Calculated properties

r2SCAN ΔSCF gives the O atom (of those within 4 Å) whose 1s level changes most at an O vacancy (charge +2) in In-Ga-Zn oxide (amorphous, 5:1:3 metal atomic ratio) (remark: not checked against measurements; a learned potential made the glass; some sites aren't minima in HSE06; some sites include a lasting rearrangement of the glass) a 1σ spread of the O 1s core-level binding-energy shift over 27 sites of 0.40 eV.

r2SCAN ΔSCF gives a hydroxyl's O at an O vacancy holding two H (charge +2) in In-Ga-Zn oxide (amorphous, 1:3:2 metal atomic ratio) (remark: a learned potential made the glass; some sites include a lasting rearrangement of the glass) a 1σ spread of the O 1s core-level binding-energy shift over 8 sites of 0.56 eV.

LAK ΔSCF on r2SCAN geometries predicts that a hydroxyl's O at interstitial H (charge -1; with two electrons trapped on metals) in In-Ga-Zn oxide (amorphous, 2:1:2 metal atomic ratio) (remark: a learned potential made the glass; most sites may ionize in a larger cell; some sites aren't minima in HSE06; most sites include a lasting rearrangement of the glass; most sites are probably less stable than at charge +1) has a 1σ spread of the O 1s core-level binding-energy shift over 30 sites of 0.45 eV.

r2SCAN ΔSCF predicts that a hydroxyl's O at interstitial H (charge -1; with two electrons trapped on metals) in In-Ga-Zn oxide (amorphous, 10:1:1 metal atomic ratio) (remark: a learned potential made the glass; most sites may ionize in a larger cell; some sites aren't minima in HSE06; most sites include a lasting rearrangement of the glass; most sites are probably less stable than at charge +1) has a 1σ spread of the O 1s core-level binding-energy shift over 30 sites of 0.46 eV.

r2SCAN ΔSCF gives a hydroxyl's O at interstitial H (charge +1) in amorphous In-Ga-Zn oxide (In:Ga:Zn = 2:2:1) (remark: a learned potential made the glass; some sites include a lasting rearrangement of the glass) a 1σ spread of the O 1s core-level binding-energy shift over 33 sites of 0.40 eV.

HSE06 ΔSCF on r2SCAN geometries gives the O atom (of those within 4 Å) whose 1s level changes most at interstitial H (charge -1) in amorphous Ga-Zn-O with Ga:Zn = 5:1 (remark: not checked against measurements; a learned potential made the glass; some sites include a lasting rearrangement of the glass; most sites probably have a lower form) a 1σ spread of the O 1s core-level binding-energy shift over 32 sites of 0.53 eV.

LAK ΔSCF on r2SCAN geometries predicts that the O atom (of those within 4 Å) whose 1s level changes most at an O vacancy holding one H (charge +1) in amorphous In-Ga-O with In:Ga = 3:1 (remark: not checked against measurements; a learned potential made the glass; some sites aren't minima in HSE06; some sites include a lasting rearrangement of the glass) has a 1σ spread of the O 1s core-level binding-energy shift over 24 sites of 0.37 eV.